the study of a defect (r2SCAN+rVV10, against HSE06's band edges) predicts that Al on Si's site in AgCuCdSiTe4 [I-4] has a ΔH_f of the defect at E_F = E_VBM + E_g/2 in its most favorable growth limit of 0.13 eV.
optB86b-vdW predicts that GeF4 [I-43m] has an E_f of -2.41 eV atom⁻¹.
DFT (r2SCAN) gives KNbTeO6 [P-31c] a magnetization M of 0.00 μB/atom.
r2SCAN+U predicts that Zn2Fe3CrO8 [R-3m] has an E_f of -1.84 eV atom⁻¹.